Cu-Pd compound Cu3Pd5 in I4/mmm, No. 139 | EAM (force field) | cell volume per atom: 13.8 A^3/atom